- Ru(10-10) with 1.1 F/nm² on the terrace, etch step *RuO2F + *F → RuO2F2(g) (the Ru is an adatom, and takes F from the terrace), 0.92 nm^2 surface supercell: r2SCAN+rVV10 (remark: r2SCAN+rVV10's magnetism here may be an artefact) Ru-F distance at the transition state (a bond that the reaction forms) 2.72 Å, Ru-F distance at the transition state (a bond that the reaction breaks, shorter of two) 2.00 Å, Ru-F distance at the transition state (a bond that the reaction breaks, longer of two) 2.61 Å, lower bound on the transition state's imaginary frequency 149 cm-1